Calculations on the (11-20) surface of SrCaAu2Ga2 (P-3m1) (9.1 Å film) with r²SCAN yield a work function of 3.32 eV.
With PBEsol, we obtain for the (0001) surface of SnNi2Se3 (P-3m1) (15.2 Å film) a work function of 4.59 eV.
Calculations on a freestanding sheet of hexagonal nickel tin telluride (Ni2SnTe2) (P63/mmc) (1L) with TM yield a work function of 4.95 eV.
With PBEsol, we obtain for a (001)-cut slab of SrIrIn2 intermetallic (about 8 Å thick, with aluminum in place of the outermost indium) (remark: doubtful) a work function of 3.77 eV.
Calculations on a Cl-on-Se substitution (site 3 of 3) in a sheet of Zr2SSe3 (sublattice concentration 1/18) with PBEsol (remark: doubtful) yield a work function of 5.09 eV.
With HSE06, we obtain for the (100) surface of Nb2CuSi2 (Immm) (3.7 Å film) a work function of 4.12 eV.
With BEEF-vdW, we obtain for a (10-10)-cut slab of Mg6MnGa2 intermetallic (around 14 Å in thickness, indices relative to the ordered structure's axes, outermost Ga exchanged for Al) a work function of 4.04 eV.
With r²SCAN, we obtain for the (110) surface of tetragonal FeNiZn2 intermetallic (P4/mmm) (slab thickness = 7.4 Å) a work function of 4.47 eV.
With SG4, we obtain for the (100) surface of tetragonal Au7CuAl2 intermetallic (I4/mmm) (slab thickness = 8.3 Å) a work function of 4.72 eV.
With LDA, we obtain for the (010) surface of orthorhombic calcium aluminum silicide (Ca3Al2Si2) (Immm) (slab thickness = 8.9 Å) a work function of 3.17 eV.
Calculations on the (100) surface of tetragonal yttrium gold silicide (Y2AuSi2) (P4/mbm) (slab thickness = 13.6 Å) with r2SCAN+rVV10 yield a work function of 3.08 eV.
Calculations on the (110) surface of tetragonal ruthenium palladium silicide (Ru4PdSi5) (P4/mmm) (slab thickness = 8.2 Å) with PBEsol yield a work function of 4.97 eV.
With r²SCAN, we obtain for the (100) surface of monoclinic silver tin manganese telluride (AgSnMnTe3) (P21/m) (slab thickness = 15.1 Å) a work function of 4.65 eV.
Calculations on the (100) surface of orthorhombic barium nickel germanide (BaNiGe) (Pnma) (slab thickness = 5.9 Å) with r²SCAN yield a work function of 1.70 eV.
Calculations on the (100) surface of CsAgBiCl6 (C2) (10.7 Å film) with HSE06 (remark: doubtful: the cells may differ in a second way, such as a distortion that only some of them made, so their differences needn't come from the stated change) yield a work function of 6.28 eV.
Calculations on the (101) surface of tetragonal FeIr3Ga2 intermetallic (P4/mmm) (slab thickness = 11.4 Å) with PBEsol yield a work function of 4.63 eV.
Calculations on the (11-20) surface of trigonal MgLaAu2Zn2 intermetallic (P-3m1) (slab thickness = 8.9 Å) with PBEsol yield a work function of 3.96 eV.
With LDA, we obtain for the (100) surface of monoclinic thallium iron selenide (TlFeSe2) (C2/m) (slab thickness = 15.4 Å) (remark: not the ground state; doubtful) a work function of 4.22 eV.
With r²SCAN, we obtain for the (100) surface of tetragonal SrMg4 intermetallic (I4/m) (slab thickness = 10.8 Å) (remark: doubtful: the cells may differ in a second way, such as a distortion that only some of them made, so their differences needn't come from the stated change) a work function of 2.73 eV.
With HSE03, we obtain for the (010) surface of orthorhombic rhodium platinum germanide (RhPtGe2) (Pmn21) (slab thickness = 11.1 Å) a work function of 4.73 eV.
With r²SCAN, we obtain for the (11-20) surface of rhombohedral magnesium yttrium copper germanide (Mg2YCu2Ge2) (R-3m) (slab thickness = 8.4 Å) a work function of 3.88 eV.
With PBEsol, we obtain for the (110) surface of tetragonal RhSn4 intermetallic (I41/acd) (slab thickness = 4.4 Å) a work function of 4.41 eV.
With r2SCAN+D3(BJ), we obtain for the (100) surface of SrMg2PtSi (I4mm) (8.8 Å film) a work function of 3.40 eV.
Calculations on the (100) surface of tetragonal BaRh2Zn2 intermetallic (I4/mmm) (slab thickness = 9.0 Å) with r2SCAN+SOC yield a work function of 3.55 eV.